Computed values

Compound & Symmetry & Functional & ρ_calc [g/cc] & Energy above the convex hull of competing phases [meV/atom] & Cohesive energy [eV per atom] \\
\hline
K2PdCr9S16 & #2 & r2SCAN & 3.69 & 25 & 4.08 \\